Simulation summary

Ca4CoSe5 (calcium cobalt selenide) in R-3m, no. 166 by PBEsol -> formation energy -1.54 eV/atom
Sc3Au2Zn2Ge2 in Cm by PBEsol -> formation energy -0.67 eV/atom
CuGeSiP3 in Cc, no. 9 by HSE06 (remark: doubtful: it includes the strain energy of another functional's geometry) -> formation energy -0.19 eV/atom
Mg3SiO in Pm-3m, no. 221 by SCAN -> formation energy -1.15 eV/atom
TiAg2Al in P4/mmm by LDA (remark: doubtful: it includes the strain energy of another functional's geometry) -> formation energy -0.06 eV/atom
Na4Au2I5Cl in C2/m by r²SCAN -> formation energy -1.07 eV/atom
Sb3Te4 in P6_3/m, no. 176 by r2SCAN+SOC (remark: doubtful: it includes the strain energy of another functional's geometry) -> formation energy 0.06 eV/atom
InZr4SnN4 (indium zirconium tin nitride) in Cm, no. 8 by revTPSS (remark: doubtful: it includes the strain energy of another functional's geometry) -> formation energy -0.99 eV/atom
BaZrTi2O7 (barium zirconium titanium oxide) in C2, no. 5 by HSE06 -> formation energy -3.33 eV/atom
InBPAs in R3m, no. 160 by r²SCAN -> formation energy -0.02 eV/atom
LaMnRuP2 in F222 by HSE06 (remark: doubtful: it includes the strain energy of another functional's geometry) -> formation energy -0.76 eV/atom
Sc2FeAlC in P4/mmm by HSE06 -> formation energy -0.21 eV/atom
Co2AgAl4 in R-3m, spins ferromagnetic by PBEsol -> formation energy -0.19 eV/atom
Ca2CoPt3 in R-3m by PBEsol (remark: not the ground state) -> formation energy -0.70 eV/atom
VWO4 in Pmn21 by LDA (remark: doubtful: it includes the strain energy of another functional's geometry) -> formation energy -2.38 eV/atom
Zr4Ti4Ag3Au intermetallic in I4mm, no. 107 by SOGGA -> formation energy -0.15 eV/atom